Calculated properties

compound  space group  theory  absorption cross section per unit volume of a small sphere in water from 400 to 700 nm [μm²/μm³]  absorption cross section per unit volume of a small sphere in water from 700 to 1350 nm [μm²/μm³]
trigonal Ta2CSeS  P3m1, trigonal  r²SCAN+rVV10  15  6.9